First-principles data

Calculations on migration of the sodium interstitial in titanium nitride TiN [Fm-3m] with optB86b-vdW on r2SCAN geometries (remark: not checked against measurements) yield a migration barrier (in all three dimensions) of 0.74 eV and a solution energy at the highest saddle (against bulk Na) of 10.54 eV.